Formula & Symmetry & System & Functional & Remark & Migration energy E$_{m}$ along [010] excluding zero-point energy [eV] & ZPE-corrected migration barrier in the [010] direction (ZPE from r2SCAN) [eV] \\
\hline
dinickel silicide & Pnma & bromine hopping between interstitial positions, resting state: Br_Si + kicked-out Si & RPBE on rescaled r2SCAN geometries & not checked against measurements; the whole cell distorts with the interstitial, so it may depend much on the cell's size; the small cell strains the interstitial, raising its energy; the small cell strains the saddle, raising its energy; the whole cell distorts at a saddle, so it may depend much on the cell's size; an unconverged hop may be higher; a lower path may have been missed & 0.76 & 0.76 \\
titanium monosilicide & Pnma & phosphorus hopping between interstitial positions & r2SCAN+rVV10 on rescaled r2SCAN geometries & not checked against measurements & 1.47 & 1.46 \\